DFT results

crystal, symmetry, system, functional, theoretical direct band gap [eV]
AlBPSb, P3m1, -1% biaxial strain in the (0001) plane, TASK, 1.773